DFT results

Sn$_2$Fe in No. 70
functional: DFT-r2SCAN
total magnetic moment per atom: 0.77 μB per atom

Zr2WSi2 in P4/mbm
functional: DFT-r2SCAN
total magnetic moment per atom: 0.00 μB per atom

ZrAgKS$_3$ in No. 11
functional: r2SCAN+rVV10
total magnetic moment per atom: 0.00 μB per atom

Y16MnW7O48 in P1
functional: DFT-r2SCAN
remark: the magnetic order is undecided
total magnetic moment per atom: 0.01 μB per atom

TaAs in No. 109
functional: DFT-r2SCAN
total magnetic moment per atom: 0.00 μB per atom

Os in P63/mmc
functional: DFT-r2SCAN
total magnetic moment per atom: 0.00 μB per atom

CaNi4O8 in R-3m
functional: r2SCAN+U
remark: the magnetic order is undecided
total magnetic moment per atom: 0.00 μB per atom

Fe3Ni4 in I4/mmm
functional: DFT-r2SCAN
total magnetic moment per atom: 1.59 μB per atom

CdSr$_3$O$_4$ in No. 221
functional: DFT-r2SCAN
total magnetic moment per atom: 0.00 μB per atom

CaPd4P2 in P42/mnm
functional: DFT-r2SCAN
total magnetic moment per atom: 0.00 μB per atom

Ag4In4(TeO4)(SeO4)7 in Cm
functional: r2SCANh
total magnetic moment per atom: 0.00 μB per atom

HfCu$_2$K$_2$Se$_4$ in No. 12
functional: DFT-r2SCAN
total magnetic moment per atom: 0.00 μB per atom

Ba3Bi2RuO9 in P-1
functional: DFT-r2SCAN
total magnetic moment per atom: 0.00 μB per atom

Ti3NiZn2 in P4/mmm
functional: DFT-r2SCAN
total magnetic moment per atom: 0.24 μB per atom

Ni2VTe3 in P63/mmc
functional: DFT-r2SCAN
remark: the magnetic order is undecided
total magnetic moment per atom: 0.00 μB per atom

Sn$_7$AlMg$_8$As$_{16}$ in No. 82
functional: DFT-r2SCAN
total magnetic moment per atom: 0.00 μB per atom

NbCsF$_6$ in No. 148
functional: DFT-r2SCAN
total magnetic moment per atom: 0.00 μB per atom

ZnAlSbTe in R3m
functional: r2SCANh
total magnetic moment per atom: 0.00 μB per atom

Al$_6$Ca$_4$O$_{12}$S in No. 217
functional: DFT-r2SCAN
total magnetic moment per atom: 0.00 μB per atom

ordered Cu$_2$Sn$_{0.5}$Ge$_{0.5}$ in No. 187
functional: DFT-r2SCAN
total magnetic moment per atom: 0.00 μB per atom

Sr24NbW7O48 in P-1
functional: r2SCANh
remark: the magnetic order is undecided
total magnetic moment per atom: 0.01 μB per atom

Mo$_6$Th$_2$SrK$_2$O$_{24}$ in No. 2
functional: DFT-HSE06
total magnetic moment per atom: 0.00 μB per atom

Ti$_{16}$Si$_{31}$As in No. 5
functional: DFT-r2SCAN
total magnetic moment per atom: 0.00 μB per atom

ScLaO$_3$ in No. 167
functional: DFT-HSE06
total magnetic moment per atom: 0.00 μB per atom

ZrGe$_3$ in No. 63
functional: r2SCAN+rVV10
total magnetic moment per atom: 0.00 μB per atom

Ba3W2O9 in R-3c
functional: DFT-r2SCAN
total magnetic moment per atom: 0.00 μB per atom

CuHgSe2 in I-42d
functional: r2SCAN+rVV10
total magnetic moment per atom: 0.00 μB per atom

LaNi2Si2 in I4/mmm
functional: DFT-PBEsol
total magnetic moment per atom: 0.00 μB per atom

Mo$_3$BaTe$_3$ in No. 176
functional: r2SCAN+rVV10
total magnetic moment per atom: 0.00 μB per atom

MgNa$_2$Br$_4$ in No. 65
functional: r2SCAN+rVV10
total magnetic moment per atom: 0.00 μB per atom

Cd$_3$Hg$_2$SeS$_4$ in No. 8
functional: r2SCAN+rVV10
total magnetic moment per atom: 0.00 μB per atom

Ga$_2$Mg$_2$Se$_2$S$_3$ in No. 164
functional: r2SCAN+rVV10
total magnetic moment per atom: 0.00 μB per atom